Computed values

- hydroxylated α-cristobalite SiO₂(101) (single silanols, 4.9 OH/nm²), reaction Y-O-H* + Ti(OMe)4 → Y-O-Ti(OMe)3* + MeOH (next cycle's ligand exchange; following O-H* + YCp3 → O-Y(C5H5)2* + CpH and then O-Y(C5H5)2* + H2O → O-Y(C5H5)(OH)* + CpH and then O-Y(C5H5)(OH)* + H2O → O-Y(OH)2* + CpH; the grafted Y is bonded to three O and one OH of the surface), 1.63 nm² supercell: HSE06-D3(BJ)//r2SCAN+rVV10 (remark: a surface group had already gained or lost an atom, unlike in the equation; the reference surface relaxed to a lower form; the starting fragment isn't quite the equation's) energy of the slab's lowest unoccupied state relative to the vacuum level after reaction and removal of any gas-phase product -1.34 eV